Calculated properties

Within DFT-PBE, trigonal Bi<sub>3</sub>ScO<sub>6</sub> [No. 156] is found to have a conduction-band effective mass of 0.72 m_e.
Within DFT-PBEsol, LaYO3 [P3m1] is found to have a mean atomic volume of 15 Å³/atom.
Ga3AlP3Sb [Pmm2] was studied in HSEsol, where its calculated energy band gap equals 1.4 eV.
Within DFT-r2SCAN, hexagonal CdZn<sub>2</sub>Te<sub>3</sub> [No. 186] is found to have a m<sub>h</sub>* (harmonic average over directions) of 0.282 m_e.